Within DFT-r2SCAN, Li₃In [I4/mmm, no. 139] (at the lattice parameters of Pd₃In) is found to have a nearest-neighbor distance averaged over all atoms of 2.791 Å and a mean Li-site bond distance (CN = 12) of 2.832 Å. Ti₃Ru₃IrPt₂Sn₃ [Imm2, no. 44] (+2.25% [100] uniaxial strain, lateral dimensions fixed) was studied in DFT-r2SCAN, where its nearest-neighbor distance averaged over all atoms equals 2.745 Å, its minimum first-shell distance around Ti equals 2.723 Å and its largest Ti–ligand distance in the first coordination shell equals 2.986 Å. CH7N7O4 [Pc] (+1.5% biaxial strain in the (001) plane, other dimensions held) was studied in HSE06+D3, where its nearest-neighbor distance averaged over all atoms equals 1.115 Å, its minimum first-shell distance around N equals 1.007 Å and its largest N–ligand distance in the first coordination shell equals 1.362 Å. SrAg₂SnS₃Se [P1, no. 1] (+1.5% [010] uniaxial strain, lateral dimensions fixed) was studied in DFT-HSE06 (remark: doubtful: a control may not isolate what it is meant to, or may not be quite as described), where its nearest-neighbor distance averaged over all atoms equals 2.528 Å, its minimum first-shell distance around Sr equals 3.151 Å and its largest Sr–ligand distance in the first coordination shell equals 3.557 Å. WMo2S2Te4 [P3m1] (+2% uniaxial strain along [11-20], other dimensions held) was studied in r²SCAN+D3(BJ), where its nearest-neighbor distance averaged over all atoms equals 2.616 Å, its minimum first-shell distance around W equals 2.460 Å and its largest W–ligand distance in the first coordination shell equals 2.480 Å. Within DFT-r2SCAN, Sr4Cr3O10 [I4/mmm] (+1.6% biaxial strain in the (001) plane, other dimensions held) (remark: not the ground state) is found to have a nearest-neighbor distance averaged over all atoms of 2.081 Å, a minimum first-shell distance around O of 1.852 Å and a largest O–ligand distance in the first coordination shell of 1.971 Å. Within DFT-r2SCAN, GaAl4PAs4 [R3m] (+1.12% shear strain between [1-100] and [11-20]) is found to have a nearest-neighbor distance averaged over all atoms of 2.425 Å, a minimum first-shell distance around Al of 2.375 Å and a largest Al–ligand distance in the first coordination shell of 2.458 Å. Within DFT-HSE06, Ba2ZnSeO6 [R-3m] (on the lattice of Ba2ZnTeO6) is found to have a nearest-neighbor distance averaged over all atoms of 2.075 Å and a mean Se-site bond distance (CN = 6) of 1.824 Å. 2H-vanadium(IV) sulfide ([11̄00]–[0001] shear strain: +1.2%) was studied in rev-vdW-DF2, where its nearest-neighbor distance averaged over all atoms equals 2.349 Å, its minimum first-shell distance around S equals 2.349 Å and its largest S–ligand distance in the first coordination shell equals 2.352 Å. ScP (scandium monophosphide) [Fm3̄m, no. 225] (at the lattice parameters of GaP) was studied in DFT-r2SCAN, where its nearest-neighbor distance averaged over all atoms equals 2.557 Å and its mean Sc-site bond distance (CN = 6) equals 2.557 Å. RbCdCO₃H [P6̄m2, no. 187] (at the lattice parameters of KCdCO₃H) was studied in DFT-r2SCAN, where its nearest-neighbor distance averaged over all atoms equals 1.658 Å and its mean Rb-site bond distance (CN = 6) equals 2.620 Å. Pt₅PbP [P4/mmm, no. 123] (ε_biax = +2.4% in the (110) plane, all other strains zero) was studied in DFT-r2SCAN, where its nearest-neighbor distance averaged over all atoms equals 2.560 Å, its minimum first-shell distance around P equals 2.459 Å and its largest P–ligand distance in the first coordination shell equals 2.459 Å. Within DFT-r2SCAN, Zr3TaNb8 [R3m] (on the lattice of Zr3TaCr8) is found to have a nearest-neighbor distance averaged over all atoms of 2.629 Å and a mean Nb-site bond distance (CN = 6) of 2.494 Å. Within DFT-HSE06, Zn₄SSePo₂ [I4̄2m, no. 121] (+3% [110] uniaxial strain, lateral dimensions fixed) is found to have a nearest-neighbor distance averaged over all atoms of 2.516 Å, a minimum first-shell distance around Se of 2.544 Å and a largest Se–ligand distance in the first coordination shell of 2.582 Å. InAl3P4 [Amm2] (+2% biaxial strain in the (100) plane, other dimensions held) was studied in DFT-PBEsol, where its nearest-neighbor distance averaged over all atoms equals 2.416 Å, its minimum first-shell distance around P equals 2.383 Å and its largest P–ligand distance in the first coordination shell equals 2.548 Å. InGa₂AlAs₄ [I4̄, no. 82] (at the lattice parameters of InGa₂AlP₄) was studied in DFT-HSE06, where its nearest-neighbor distance averaged over all atoms equals 2.389 Å and its mean As-site bond distance (CN = 4) equals 2.413 Å. Within DFT-r2SCAN, V₅S₄ [I4/m, no. 87] (+1% [001] uniaxial strain, lateral dimensions fixed) is found to have a nearest-neighbor distance averaged over all atoms of 2.345 Å, a minimum first-shell distance around V of 2.327 Å and a largest V–ligand distance in the first coordination shell of 2.621 Å. Within DFT-HSE06, BaCa₄Te₃Se₂ [Cm, no. 8] (ε_biax = +2.4% in the (010) plane, all other strains zero) is found to have a nearest-neighbor distance averaged over all atoms of 3.125 Å, a minimum first-shell distance around Se of 3.017 Å and a largest Se–ligand distance in the first coordination shell of 3.355 Å. Within DFT-PBEsol, Cr₂NiAg [P4/mmm, no. 123] (at the lattice parameters of Cr₂NiCu) is found to have a nearest-neighbor distance averaged over all atoms of 2.417 Å and a mean Ag-site bond distance (CN = 12) of 2.513 Å. fergusonite LaNbO4 [C2/c] (+2.25% shear strain between [100] and [010]) was studied in DFT-HSE06, where its nearest-neighbor distance averaged over all atoms equals 1.960 Å, its minimum first-shell distance around Nb equals 1.839 Å and its largest Nb–ligand distance in the first coordination shell equals 1.895 Å. Within DFT-PBEsol, TbPt₄Au [F4̄3m, no. 216] (at the lattice parameters of TbNi₄Au) is found to have a nearest-neighbor distance averaged over all atoms of 2.557 Å and a mean Pt-site bond distance (CN = 6) of 2.422 Å. Within DFT-r2SCAN, Pd₂Ir₃Ni₂ [R3m, no. 160] (at the lattice parameters of Pd₂Co₃Ni₂) is found to have a nearest-neighbor distance averaged over all atoms of 2.488 Å and a mean Ir-site bond distance (CN = 12) of 2.581 Å. Within DFT-r2SCAN, PdCuIn [P6̄m2, no. 187] (at the lattice parameters of AgCuIn) is found to have a nearest-neighbor distance averaged over all atoms of 2.662 Å and a mean first-shell distance at the Pd site of 2.944 Å. Within DFT-r2SCAN, Ag₈Bi₂Sb [C2/m, no. 12] (at the lattice parameters of Ag₈Sn₂Sb) is found to have a nearest-neighbor distance averaged over all atoms of 2.815 Å and a mean Bi-site bond distance (CN = 8) of 2.921 Å.